Relaxed structures from a DFT study of Si on Hf's site next to W on Hf's site in HfO2 (P21/c)

They can include metastable forms and reference structures, such as a clean host or a free molecule. Learned potentials proposed many of the starting structures, and made any amorphous part.

A periodic cell (Hf46O96SiW, charge +2), relaxed in HSE06:
144
Lattice="-4.2463 10.3485 -5.2284 4.2463 10.3485 5.2284 11.134 -5.1742 -5.2284" pbc="T T T"
Hf 7.745 7.537 -8.952
O 5.948 6.772 -8.075
O 6.573 9.079 -7.621
O 6.824 4.441 -7.382
O 8.558 1.716 -7.06
O 8.452 6.674 -7.115
O 3.49 6.977 -7.028
Hf -0.025 7.978 -6.756
W 5.108 7.973 -6.752
Hf 5.156 2.874 -6.667
Si 7.859 5.315 -6.38
Hf 7.334 0.239 -6.321
Hf 2.204 5.4 -6.296
Hf 2.203 10.56 -6.334
Hf 7.349 10.595 -6.295
O 9.106 4.309 -6.064
O 3.999 9.366 -6.074
O 9.025 -0.895 -5.99
O 3.895 4.329 -6.017
O -1.212 9.444 -6
O 9.023 9.43 -5.999
O 10.853 6.49 -5.353
O 5.48 6.74 -5.433
O 10.912 11.664 -5.352
O 10.908 -3.843 -5.346
O 5.767 1.286 -5.35
O 10.914 1.324 -5.342
O 0.625 6.513 -5.346
O 0.672 11.666 -5.348
O 5.789 11.685 -5.328
O 6.236 9.025 -5.161
O 1.136 9.026 -5.119
O 6.099 3.748 -4.986
O 7.862 5.926 -4.783
O 8.103 0.932 -4.465
O 3.002 11.208 -4.473
O -2.146 11.272 -4.461
O 2.928 6.059 -4.438
O 8.105 11.247 -4.412
Hf 9.769 -0.185 -4.134
Hf 4.642 4.937 -4.127
Hf 9.81 4.941 -4.118
Hf -0.449 10.14 -4.144
Hf 4.713 10.148 -4.117
Hf 9.809 10.147 -4.142
Hf 9.79 15.421 -4.083
Hf 6.886 7.525 -3.768
Hf 6.877 2.368 -3.68
Hf 12.049 2.374 -3.687
Hf 1.788 7.558 -3.703
Hf 12.028 7.55 -3.71
Hf 1.799 12.702 -3.708
Hf 12.102 12.691 -3.73
Hf 6.967 12.762 -3.655
O 8.605 8.594 -3.469
O 3.455 3.496 -3.368
O 8.586 3.51 -3.392
O -1.617 8.653 -3.399
O 3.496 8.665 -3.409
O 3.484 13.833 -3.393
O 8.553 -1.616 -3.32
O -1.72 13.83 -3.331
O 8.747 13.86 -3.336
O 5.349 6.427 -2.775
O 10.443 6.429 -2.766
O 5.329 1.243 -2.716
O 10.484 1.256 -2.726
O 0.208 6.436 -2.728
O 0.201 11.609 -2.732
O 5.383 11.607 -2.73
O 10.5 11.717 -2.727
O 5.4 16.792 -2.72
O 5.802 -1.258 -2.5
O 0.665 3.916 -2.485
O 10.918 3.925 -2.49
O 0.695 9.091 -2.489
O 5.834 9.076 -2.527
O 10.888 9.131 -2.513
O 0.644 14.232 -2.482
O 5.815 14.272 -2.49
O 5.785 3.9 -2.432
O 7.704 6.767 -1.973
O 2.529 1.674 -1.841
O 7.686 1.653 -1.823
O 12.789 1.72 -1.799
O 2.538 6.861 -1.827
O 12.755 6.89 -1.825
O 2.546 12.019 -1.846
O 7.688 12.102 -1.777
O 2.541 17.192 -1.846
Hf 9.342 7.963 -1.561
Hf -0.912 2.814 -1.524
Hf 4.224 2.799 -1.502
Hf 9.362 2.798 -1.51
Hf -0.839 7.93 -1.546
Hf 4.238 7.976 -1.533
Hf -0.902 13.141 -1.519
Hf 4.238 13.154 -1.525
Hf 1.339 0.216 -1.083
Hf 1.348 5.384 -1.075
Hf 6.469 5.376 -1.092
Hf 11.589 5.391 -1.079
Hf 1.338 10.565 -1.09
Hf 6.479 10.578 -1.088
Hf 1.334 15.724 -1.111
O 8.172 4.256 -0.759
O 3.028 9.44 -0.775
O 8.152 9.427 -0.808
O 3.035 14.611 -0.775
O 3.015 4.248 -0.738
O 13.309 4.324 -0.736
O 4.899 6.491 -0.133
O 10.005 6.508 -0.14
O 4.893 11.684 -0.117
O 10.521 3.852 0.139
O 0.198 9.02 0.144
O 5.36 9.024 0.113
O 10.489 9.018 0.103
O 0.224 14.182 0.104
O 5.374 14.21 0.113
O 5.353 3.838 0.153
O 0.209 3.854 0.158
O 0.22 19.384 0.231
O 2.094 6.068 0.801
O 7.245 6.095 0.752
O 12.306 6.086 0.807
O 2.074 11.248 0.777
O 7.217 11.238 0.781
O 2.098 16.413 0.767
Hf 3.782 4.942 1.112
Hf 8.934 4.963 1.088
Hf 3.79 10.133 1.092
Hf 8.913 10.13 1.077
Hf 3.809 15.3 1.087
Hf 6.019 7.54 1.52
Hf 11.128 7.593 1.503
Hf 6.016 12.712 1.533
O 7.726 8.649 1.828
O 2.584 13.845 1.84
O 2.594 8.675 1.865
O 4.457 6.419 2.494
O 4.439 11.607 2.499
O 4.921 9.08 2.765
Hf 3.349 8.005 3.748

A periodic cell (Hf46O96SiW, charge +1, net moment 1 μB), relaxed in HSE06:
144
Lattice="-4.2463 10.3485 -5.2284 4.2463 10.3485 5.2284 11.134 -5.1742 -5.2284" pbc="T T T"
Hf 7.735 7.549 -8.954
O 5.986 6.747 -8.096
O 6.639 9.106 -7.694
O 6.832 4.423 -7.374
O 8.557 1.712 -7.053
O 8.469 6.669 -7.119
O 3.443 6.919 -7.04
Hf -0.025 7.979 -6.756
W 5.125 7.961 -6.751
Hf 5.156 2.877 -6.663
Si 7.864 5.316 -6.385
Hf 7.333 0.231 -6.311
Hf 2.217 5.417 -6.309
Hf 2.231 10.544 -6.317
Hf 7.334 10.579 -6.313
O 9.112 4.309 -6.067
O 9.023 -0.904 -5.983
O 3.885 4.306 -6.002
O -1.218 9.443 -6
O 3.967 9.403 -6.016
O 9.033 9.438 -6.01
O 10.908 -3.841 -5.363
O 0.618 6.511 -5.352
O 10.856 6.492 -5.352
O 5.767 1.284 -5.35
O 10.915 1.323 -5.341
O 5.442 6.738 -5.325
O 0.67 11.666 -5.343
O 5.793 11.692 -5.332
O 10.91 11.668 -5.35
O 6.26 9.032 -5.171
O 1.121 9.023 -5.111
O 6.099 3.746 -4.981
O 7.87 5.923 -4.787
O 8.1 0.92 -4.451
O -2.151 11.267 -4.463
O 2.898 6.035 -4.416
O 2.993 11.22 -4.447
O 8.108 11.249 -4.417
Hf 9.78 -0.197 -4.123
Hf 9.807 4.942 -4.119
Hf 4.649 4.959 -4.134
Hf -0.454 10.143 -4.146
Hf 4.7 10.134 -4.139
Hf 9.798 10.143 -4.142
Hf 9.795 15.429 -4.08
Hf 6.858 7.519 -3.783
Hf 6.875 2.365 -3.676
Hf 12.046 2.372 -3.686
Hf 1.785 7.557 -3.703
Hf 12.026 7.553 -3.711
Hf 1.793 12.706 -3.704
Hf 12.097 12.689 -3.725
Hf 6.967 12.757 -3.662
O 8.605 8.587 -3.479
O 3.46 3.493 -3.366
O 8.587 3.51 -3.397
O -1.618 8.649 -3.397
O 3.486 8.66 -3.392
O 3.482 13.837 -3.393
O 8.564 -1.625 -3.301
O -1.7 13.818 -3.34
O 8.747 13.867 -3.332
O 10.443 6.43 -2.768
O 5.329 1.242 -2.719
O 10.469 1.274 -2.728
O 0.205 6.435 -2.729
O 5.338 6.424 -2.733
O 0.202 11.608 -2.728
O 5.385 11.614 -2.735
O 10.5 11.711 -2.725
O 5.361 16.796 -2.733
O 5.792 -1.256 -2.497
O 0.668 3.919 -2.495
O 10.919 3.929 -2.492
O 0.692 9.092 -2.485
O 5.828 9.073 -2.533
O 10.886 9.127 -2.509
O 0.648 14.236 -2.479
O 5.817 14.278 -2.495
O 5.79 3.903 -2.431
O 7.702 6.761 -1.981
O 2.53 1.674 -1.842
O 7.676 1.674 -1.812
O 12.782 1.72 -1.802
O 2.527 6.87 -1.813
O 12.758 6.889 -1.834
O 2.541 12.03 -1.835
O 7.693 12.093 -1.786
O 2.532 17.199 -1.842
Hf 9.334 7.958 -1.565
Hf -0.909 2.816 -1.533
Hf 4.23 2.795 -1.508
Hf 9.362 2.8 -1.509
Hf -0.838 7.927 -1.546
Hf 4.235 7.975 -1.528
Hf -0.905 13.142 -1.522
Hf 4.244 13.156 -1.528
Hf 1.339 0.219 -1.084
Hf 1.348 5.38 -1.078
Hf 6.463 5.38 -1.09
Hf 11.589 5.396 -1.081
Hf 1.338 10.568 -1.09
Hf 6.477 10.578 -1.098
Hf 1.33 15.726 -1.107
O 8.172 4.264 -0.763
O 3.027 9.446 -0.772
O 8.149 9.422 -0.811
O 3.033 14.616 -0.781
O 3.021 4.251 -0.744
O 13.307 4.323 -0.742
O 4.89 6.493 -0.117
O 10.003 6.505 -0.143
O 4.893 11.675 -0.126
O 0.214 3.851 0.128
O 10.522 3.855 0.137
O 0.199 9.02 0.145
O 5.359 9.022 0.113
O 10.488 9.016 0.111
O 0.224 14.184 0.106
O 5.36 14.192 0.111
O 5.354 3.84 0.153
O 0.218 19.384 0.234
O 2.086 6.058 0.807
O 7.239 6.099 0.753
O 12.312 6.094 0.788
O 2.073 11.248 0.78
O 7.218 11.237 0.773
O 2.096 16.413 0.77
Hf 3.782 4.941 1.113
Hf 8.932 4.966 1.085
Hf 3.791 10.136 1.09
Hf 8.917 10.126 1.08
Hf 3.815 15.299 1.078
Hf 6.014 7.54 1.525
Hf 11.135 7.582 1.53
Hf 6.026 12.715 1.526
O 7.714 8.657 1.83
O 2.582 13.849 1.835
O 2.595 8.671 1.858
O 4.451 6.419 2.5
O 4.443 11.61 2.489
O 4.914 9.082 2.765
Hf 3.342 8.004 3.75

A periodic cell (Hf46O96SiW, net moment 2 μB), relaxed in HSE06:
144
Lattice="-4.2463 10.3485 -5.2284 4.2463 10.3485 5.2284 11.134 -5.1742 -5.2284" pbc="T T T"
Hf 7.731 7.549 -8.968
O 6.046 6.698 -8.162
O 6.699 9.141 -7.733
O 6.849 4.405 -7.351
O 8.56 1.713 -7.057
O 8.46 6.682 -7.096
O 3.371 6.915 -7.049
Hf -0.015 7.971 -6.76
W 5.183 2.862 -6.696
Hf 5.132 7.953 -6.746
Si 7.867 5.32 -6.36
Hf 7.322 0.242 -6.315
Hf 2.234 5.399 -6.322
Hf 2.232 10.553 -6.309
Hf 7.328 10.572 -6.317
O 9.134 4.315 -6.08
O 9.035 -0.883 -6.022
O 3.929 4.316 -6.039
O -1.21 9.445 -6.007
O 9.036 9.44 -6.01
O 3.938 9.478 -5.996
O 10.913 -3.852 -5.401
O 5.737 1.28 -5.368
O 0.625 6.504 -5.351
O 10.869 6.493 -5.351
O 10.922 1.324 -5.349
O 5.584 6.612 -5.25
O 0.658 11.676 -5.341
O 5.793 11.699 -5.331
O 10.906 11.671 -5.336
O 1.123 9.019 -5.112
O 6.284 9.06 -5.117
O 6.078 3.691 -5.036
O 7.949 5.902 -4.747
O 8.095 0.927 -4.467
O -2.153 11.255 -4.461
O 2.913 6.025 -4.423
O 2.981 11.242 -4.424
O 8.123 11.27 -4.423
Hf 4.684 4.974 -4.17
Hf -0.453 10.14 -4.15
Hf 9.778 -0.211 -4.136
Hf 9.815 4.938 -4.12
Hf 4.695 10.137 -4.145
Hf 9.789 10.133 -4.138
Hf 9.816 15.426 -4.074
Hf 6.841 7.503 -3.777
Hf 6.874 2.357 -3.692
Hf 12.041 2.365 -3.687
Hf 1.794 7.547 -3.711
Hf 12.026 7.55 -3.712
Hf 1.783 12.714 -3.701
Hf 12.08 12.696 -3.701
Hf 6.972 12.756 -3.655
O 8.613 8.583 -3.477
O 8.535 -1.605 -3.386
O 3.463 3.49 -3.376
O 8.594 3.497 -3.41
O -1.615 8.639 -3.407
O 3.492 8.65 -3.397
O 3.481 13.839 -3.391
O -1.678 13.803 -3.348
O 8.766 13.856 -3.272
O 10.45 6.425 -2.766
O 5.326 1.247 -2.731
O 10.453 1.283 -2.733
O 0.208 6.433 -2.736
O 5.326 6.424 -2.689
O 0.201 11.605 -2.725
O 5.415 11.623 -2.731
O 10.472 11.696 -2.705
O 5.32 16.786 -2.744
O 5.784 -1.252 -2.499
O 0.671 3.922 -2.507
O 5.806 3.912 -2.463
O 10.925 3.924 -2.487
O 0.696 9.09 -2.491
O 5.818 9.075 -2.513
O 10.896 9.122 -2.513
O 0.652 14.241 -2.476
O 5.822 14.271 -2.498
O 7.705 6.757 -1.97
O 2.533 1.681 -1.84
O 7.659 1.696 -1.812
O 12.782 1.71 -1.809
O 2.523 6.873 -1.814
O 12.762 6.883 -1.831
O 2.537 12.038 -1.826
O 7.747 12.087 -1.777
O 2.522 17.206 -1.831
Hf -0.835 7.927 -1.552
Hf 9.336 7.955 -1.568
Hf -0.905 2.817 -1.544
Hf 4.235 2.803 -1.53
Hf 9.359 2.797 -1.515
Hf 4.241 7.972 -1.523
Hf -0.909 13.139 -1.521
Hf 4.243 13.157 -1.527
Hf 1.347 0.219 -1.093
Hf 1.349 5.378 -1.085
Hf 6.459 5.382 -1.088
Hf 11.592 5.389 -1.075
Hf 1.339 10.565 -1.091
Hf 6.492 10.58 -1.098
Hf 1.325 15.731 -1.097
O 3.026 4.255 -0.75
O 8.176 4.27 -0.77
O 8.141 9.406 -0.807
O 3.03 9.45 -0.776
O 3.034 14.626 -0.786
O 13.298 4.297 -0.728
O 4.884 6.496 -0.099
O 10.009 6.502 -0.146
O 4.893 11.67 -0.138
O 0.215 3.842 0.101
O 5.358 3.845 0.141
O 10.526 3.851 0.143
O 0.212 9.015 0.141
O 5.36 9.021 0.12
O 10.478 9.02 0.099
O 0.225 14.183 0.106
O 5.353 14.184 0.108
O 0.222 19.382 0.238
O 2.085 6.051 0.805
O 7.232 6.095 0.757
O 12.31 6.067 0.798
O 2.074 11.24 0.784
O 7.209 11.222 0.778
O 2.085 16.413 0.784
Hf 3.781 4.94 1.112
Hf 8.93 4.965 1.085
Hf 3.794 10.135 1.088
Hf 8.917 10.124 1.077
Hf 3.813 15.302 1.073
Hf 6.012 7.539 1.531
Hf 11.141 7.579 1.529
Hf 6.038 12.72 1.517
O 7.709 8.654 1.83
O 2.59 13.835 1.816
O 2.596 8.666 1.857
O 4.445 6.415 2.51
O 4.454 11.61 2.472
O 4.909 9.08 2.77
Hf 3.338 7.996 3.751

A periodic cell (Hf46O96SiW, net moment 2 μB), relaxed in HSE06:
144
Lattice="-4.2463 10.3485 -5.2284 4.2463 10.3485 5.2284 11.134 -5.1742 -5.2284" pbc="T T T"
Hf 7.743 7.53 -8.965
O 6.024 6.723 -8.245
O 6.694 9.149 -7.732
O 6.721 4.378 -7.413
O 8.545 1.711 -7.065
O 3.415 6.891 -7.064
O 8.361 6.704 -7.026
Hf 5.163 7.943 -6.797
Hf -0.014 7.969 -6.756
W 5.216 2.882 -6.727
Hf 7.325 0.248 -6.316
Hf 2.251 5.4 -6.322
Hf 2.241 10.546 -6.305
Hf 7.336 10.574 -6.32
Si 7.558 5.43 -6.187
O 9.035 -0.883 -6.021
O 3.948 4.302 -6.031
O 8.93 4.344 -6.023
O -1.208 9.439 -6.003
O 9.018 9.423 -5.987
O 3.936 9.452 -5.998
O 6.027 6.351 -5.585
O 10.929 -3.862 -5.426
O 5.743 1.312 -5.367
O 10.904 1.347 -5.353
O 10.9 11.667 -5.353
O 0.655 6.499 -5.34
O 10.883 6.491 -5.35
O 0.657 11.676 -5.338
O 5.795 11.668 -5.337
O 6.191 3.739 -5.062
O 1.119 9.017 -5.105
O 6.232 8.966 -5.117
O 8.082 5.99 -4.558
O 8.1 0.924 -4.467
O 3.016 6.098 -4.475
O -2.147 11.255 -4.462
O 2.98 11.241 -4.424
O 8.115 11.256 -4.429
Hf 4.701 4.922 -4.18
Hf 9.79 -0.205 -4.143
Hf 9.804 4.945 -4.122
Hf -0.451 10.142 -4.146
Hf 4.69 10.129 -4.146
Hf 9.805 10.146 -4.136
Hf 9.821 15.406 -4.079
Hf 6.934 7.515 -3.769
Hf 6.897 2.356 -3.691
Hf 12.027 2.373 -3.699
Hf 1.787 7.543 -3.703
Hf 12.028 7.547 -3.71
Hf 1.778 12.718 -3.696
Hf 6.969 12.746 -3.653
Hf 12.069 12.709 -3.71
O 8.542 -1.6 -3.378
O 3.481 3.5 -3.388
O 8.607 3.482 -3.381
O 8.621 8.626 -3.427
O -1.642 8.666 -3.391
O 3.476 8.672 -3.387
O 3.48 13.839 -3.39
O -1.686 13.804 -3.337
O 8.738 13.844 -3.294
O 5.358 6.45 -2.833
O 5.336 1.254 -2.728
O 10.456 1.285 -2.735
O 10.454 6.436 -2.747
O 0.196 6.451 -2.729
O 0.192 11.607 -2.722
O 5.405 11.631 -2.732
O 10.472 11.695 -2.721
O 5.336 16.786 -2.731
O 5.787 -1.256 -2.493
O 0.674 3.93 -2.507
O 5.804 3.921 -2.47
O 10.938 3.918 -2.485
O 0.674 9.096 -2.487
O 5.82 9.1 -2.507
O 10.914 9.13 -2.506
O 0.637 14.234 -2.474
O 5.823 14.275 -2.495
O 7.682 6.827 -1.892
O 2.54 1.687 -1.847
O 7.665 1.69 -1.807
O 12.787 1.688 -1.828
O 2.549 6.849 -1.842
O 12.773 6.877 -1.832
O 2.539 12.039 -1.828
O 7.752 12.087 -1.785
O 2.524 17.205 -1.835
Hf -0.899 2.816 -1.541
Hf 4.238 2.804 -1.52
Hf 9.366 2.794 -1.511
Hf -0.926 8.013 -1.523
Hf 4.252 7.987 -1.544
Hf 9.36 7.974 -1.535
Hf -0.951 13.112 -1.508
Hf 4.245 13.162 -1.527
Hf 1.352 0.219 -1.104
Hf 1.331 5.401 -1.09
Hf 6.477 5.389 -1.1
Hf 11.596 5.389 -1.076
Hf 1.34 10.569 -1.095
Hf 6.502 10.593 -1.102
Hf 1.323 15.724 -1.107
O 3.015 4.251 -0.753
O 8.176 4.278 -0.771
O 3.028 9.437 -0.778
O 8.158 9.432 -0.792
O 3.037 14.632 -0.783
O 13.292 4.281 -0.738
O 4.9 6.493 -0.153
O 10.009 6.505 -0.13
O 4.899 11.68 -0.139
O 0.216 3.843 0.105
O 5.356 3.846 0.138
O 10.514 3.838 0.141
O 0.174 9.026 0.112
O 5.362 9.022 0.117
O 10.486 9.027 0.11
O 0.217 14.181 0.11
O 5.366 14.201 0.115
O 0.225 19.376 0.209
O 2.083 6.063 0.791
O 7.225 6.077 0.77
O 12.305 6.058 0.792
O 2.079 11.238 0.781
O 7.211 11.233 0.785
O 2.081 16.425 0.777
Hf 3.771 4.932 1.104
Hf 8.933 4.964 1.09
Hf 3.798 10.131 1.083
Hf 8.918 10.137 1.085
Hf 3.806 15.315 1.084
Hf 6.02 7.538 1.518
Hf 11.149 7.572 1.531
Hf 6.032 12.724 1.512
O 2.587 8.668 1.848
O 7.715 8.655 1.832
O 2.593 13.836 1.817
O 4.452 6.416 2.482
O 4.463 11.613 2.46
O 4.908 9.081 2.757
Hf 3.337 7.996 3.734

A periodic cell (Hf46O96SiW, charge +2), relaxed in DD-r2SCAN (22% exact exchange):
144
Lattice="-4.2408 10.328 -5.2028 4.2408 10.328 5.2028 11.0645 -5.164 -5.2028" pbc="T T T"
Hf 7.676 7.526 -8.911
O 5.887 6.755 -8.029
O 6.524 9.061 -7.597
O 6.777 4.432 -7.367
O 8.376 6.673 -7.071
O 8.476 1.736 -7.012
O 3.437 6.98 -6.981
Hf -0.045 7.96 -6.726
W 5.061 7.957 -6.72
Hf 5.11 2.862 -6.643
Si 7.797 5.305 -6.356
Hf 7.275 0.235 -6.294
Hf 2.172 5.387 -6.271
Hf 2.169 10.538 -6.307
Hf 7.291 10.571 -6.272
O 9.051 4.316 -6.054
O 3.966 9.365 -6.06
O 8.974 -0.875 -5.982
O 3.872 4.34 -6.013
O -1.213 9.445 -5.991
O 8.968 9.426 -5.99
O 5.431 6.724 -5.402
O 10.83 -3.833 -5.318
O 5.713 1.285 -5.324
O 10.836 1.326 -5.316
O 0.599 6.502 -5.32
O 10.775 6.481 -5.326
O 0.644 11.646 -5.323
O 10.832 11.644 -5.325
O 5.736 11.662 -5.304
O 1.118 9.007 -5.103
O 6.19 9.001 -5.149
O 6.066 3.741 -4.98
O 7.8 5.903 -4.757
O 8.036 0.913 -4.434
O 2.889 6.031 -4.407
O -2.162 11.236 -4.43
O 2.96 11.174 -4.44
O 8.034 11.204 -4.379
Hf 9.709 -0.18 -4.119
Hf 4.614 4.933 -4.119
Hf 9.746 4.936 -4.103
Hf -0.46 10.123 -4.128
Hf 4.675 10.132 -4.101
Hf 9.747 10.13 -4.125
Hf 9.731 15.391 -4.065
Hf 6.838 7.511 -3.755
Hf 6.829 2.367 -3.669
Hf 11.974 2.374 -3.674
Hf 1.765 7.546 -3.69
Hf 11.954 7.539 -3.697
Hf 1.774 12.682 -3.694
Hf 12.024 12.672 -3.713
Hf 6.918 12.739 -3.643
O 8.564 8.56 -3.473
O 3.441 3.474 -3.376
O 8.541 3.491 -3.394
O -1.61 8.62 -3.402
O 3.477 8.633 -3.411
O 3.466 13.79 -3.394
O 8.508 -1.625 -3.319
O -1.714 13.79 -3.334
O 8.704 13.812 -3.342
O 5.306 6.413 -2.76
O 10.377 6.413 -2.75
O 5.285 1.241 -2.704
O 10.415 1.253 -2.714
O 0.191 6.421 -2.715
O 0.182 11.585 -2.718
O 5.339 11.584 -2.716
O 10.43 11.686 -2.714
O 5.356 16.759 -2.706
O 5.769 -1.252 -2.496
O 0.659 3.911 -2.483
O 10.861 3.919 -2.487
O 0.687 9.075 -2.486
O 5.803 9.06 -2.525
O 10.832 9.112 -2.51
O 0.637 14.207 -2.48
O 5.783 14.246 -2.487
O 5.755 3.895 -2.434
O 7.65 6.764 -1.957
O 2.496 1.691 -1.822
O 7.629 1.666 -1.806
O 12.704 1.735 -1.778
O 2.505 6.865 -1.807
O 12.672 6.894 -1.804
O 2.512 12.014 -1.826
O 7.63 12.093 -1.759
O 2.506 17.178 -1.823
Hf 9.292 7.943 -1.557
Hf -0.912 2.805 -1.522
Hf 4.198 2.792 -1.503
Hf 9.311 2.79 -1.507
Hf -0.842 7.914 -1.541
Hf 4.212 7.957 -1.53
Hf -0.905 13.112 -1.517
Hf 4.212 13.126 -1.522
Hf 1.324 0.214 -1.082
Hf 1.333 5.371 -1.075
Hf 6.428 5.362 -1.09
Hf 11.527 5.377 -1.078
Hf 1.324 10.542 -1.089
Hf 6.438 10.553 -1.088
Hf 1.318 15.691 -1.108
O 3.008 4.258 -0.756
O 8.137 4.263 -0.773
O 13.252 4.332 -0.751
O 3.021 9.439 -0.791
O 8.118 9.423 -0.824
O 3.027 14.602 -0.791
O 4.864 6.481 -0.131
O 9.948 6.496 -0.138
O 4.859 11.663 -0.116
O 0.212 3.846 0.146
O 5.331 3.83 0.141
O 10.473 3.841 0.129
O 0.2 9.004 0.134
O 5.338 9.005 0.103
O 10.442 8.999 0.093
O 0.226 14.153 0.094
O 5.351 14.181 0.102
O 0.224 19.346 0.218
O 2.069 6.04 0.808
O 7.196 6.068 0.761
O 12.235 6.056 0.818
O 2.051 11.209 0.785
O 7.168 11.198 0.788
O 2.072 16.366 0.778
Hf 3.766 4.938 1.101
Hf 8.892 4.956 1.079
Hf 3.774 10.118 1.082
Hf 8.871 10.113 1.069
Hf 3.791 15.274 1.078
Hf 5.989 7.53 1.51
Hf 11.073 7.58 1.492
Hf 5.988 12.692 1.52
O 2.597 8.642 1.836
O 7.703 8.615 1.8
O 2.587 13.8 1.81
O 4.431 6.407 2.484
O 4.416 11.583 2.488
O 4.909 9.066 2.741
Hf 3.344 7.986 3.725

A periodic cell (Hf46O96SiW, charge +1, net moment 1 μB), relaxed in DD-r2SCAN (22% exact exchange):
144
Lattice="-4.2408 10.328 -5.2028 4.2408 10.328 5.2028 11.0645 -5.164 -5.2028" pbc="T T T"
Hf 7.668 7.536 -8.914
O 5.928 6.728 -8.055
O 6.589 9.088 -7.665
O 6.786 4.412 -7.357
O 8.394 6.668 -7.075
O 8.477 1.731 -7.004
O 3.393 6.918 -6.997
W 5.078 7.946 -6.721
Hf -0.044 7.961 -6.726
Hf 5.111 2.866 -6.637
Si 7.804 5.306 -6.359
Hf 7.276 0.227 -6.284
Hf 2.185 5.402 -6.282
Hf 2.197 10.522 -6.29
Hf 7.278 10.555 -6.287
O 9.059 4.316 -6.056
O 8.973 -0.883 -5.975
O 3.862 4.315 -5.994
O -1.218 9.443 -5.99
O 3.938 9.402 -6.002
O 8.979 9.435 -5.999
O 10.832 -3.832 -5.337
O 5.714 1.283 -5.323
O 10.837 1.323 -5.314
O 0.593 6.5 -5.323
O 10.779 6.482 -5.325
O 5.397 6.723 -5.299
O 0.643 11.645 -5.317
O 10.832 11.647 -5.321
O 5.741 11.67 -5.305
O 6.217 9.011 -5.151
O 1.106 9.004 -5.094
O 6.067 3.739 -4.973
O 7.81 5.9 -4.761
O 8.034 0.902 -4.419
O 2.861 6.008 -4.384
O -2.165 11.23 -4.431
O 2.952 11.183 -4.414
O 8.04 11.208 -4.384
Hf 9.721 -0.192 -4.108
Hf 9.744 4.937 -4.104
Hf 4.621 4.953 -4.123
Hf -0.463 10.126 -4.129
Hf 4.665 10.119 -4.12
Hf 9.738 10.126 -4.124
Hf 9.737 15.399 -4.062
Hf 6.814 7.506 -3.769
Hf 6.828 2.364 -3.664
Hf 11.972 2.373 -3.672
Hf 1.764 7.544 -3.689
Hf 11.953 7.541 -3.697
Hf 1.77 12.686 -3.69
Hf 12.021 12.671 -3.706
Hf 6.92 12.735 -3.649
O 8.566 8.553 -3.481
O 3.446 3.47 -3.372
O 8.543 3.49 -3.397
O -1.61 8.616 -3.399
O 3.47 8.627 -3.393
O 3.465 13.794 -3.394
O 8.52 -1.634 -3.303
O -1.692 13.777 -3.342
O 8.705 13.821 -3.336
O 10.379 6.414 -2.752
O 5.287 1.24 -2.706
O 10.401 1.27 -2.715
O 0.189 6.42 -2.715
O 5.297 6.411 -2.72
O 0.185 11.584 -2.714
O 5.342 11.591 -2.72
O 10.432 11.68 -2.711
O 5.319 16.762 -2.718
O 5.761 -1.251 -2.492
O 0.662 3.913 -2.492
O 10.863 3.922 -2.489
O 0.685 9.076 -2.481
O 5.798 9.057 -2.528
O 10.832 9.108 -2.505
O 0.641 14.211 -2.475
O 5.786 14.252 -2.491
O 5.76 3.898 -2.432
O 7.65 6.758 -1.963
O 2.498 1.69 -1.822
O 7.62 1.686 -1.793
O 12.7 1.734 -1.781
O 2.496 6.874 -1.793
O 12.677 6.893 -1.813
O 2.508 12.024 -1.814
O 7.637 12.083 -1.766
O 2.498 17.184 -1.819
Hf 9.286 7.939 -1.56
Hf -0.907 2.806 -1.53
Hf 4.205 2.787 -1.506
Hf 9.312 2.792 -1.505
Hf -0.84 7.911 -1.54
Hf 4.211 7.956 -1.524
Hf -0.907 13.112 -1.519
Hf 4.219 13.127 -1.524
Hf 1.326 0.216 -1.083
Hf 1.334 5.367 -1.077
Hf 6.424 5.366 -1.087
Hf 11.528 5.382 -1.08
Hf 1.325 10.544 -1.088
Hf 6.439 10.553 -1.096
Hf 1.316 15.693 -1.103
O 3.014 4.261 -0.76
O 8.138 4.27 -0.776
O 13.252 4.33 -0.758
O 3.021 9.445 -0.788
O 8.117 9.418 -0.825
O 3.026 14.606 -0.796
O 4.858 6.482 -0.115
O 9.948 6.494 -0.14
O 4.861 11.654 -0.124
O 0.218 3.842 0.118
O 5.333 3.832 0.143
O 10.475 3.845 0.128
O 0.202 9.003 0.136
O 5.338 9.003 0.104
O 10.442 8.996 0.102
O 0.227 14.155 0.098
O 5.339 14.164 0.102
O 0.224 19.346 0.221
O 2.063 6.03 0.815
O 7.192 6.072 0.762
O 12.242 6.064 0.797
O 2.051 11.208 0.789
O 7.171 11.198 0.781
O 2.072 16.366 0.782
Hf 3.766 4.936 1.104
Hf 8.891 4.959 1.078
Hf 3.776 10.12 1.081
Hf 8.876 10.109 1.073
Hf 3.798 15.273 1.07
Hf 5.984 7.53 1.515
Hf 11.082 7.568 1.518
Hf 5.999 12.694 1.513
O 2.599 8.636 1.83
O 7.693 8.622 1.803
O 2.586 13.804 1.806
O 4.426 6.406 2.49
O 4.421 11.586 2.478
O 4.903 9.067 2.742
Hf 3.337 7.984 3.727
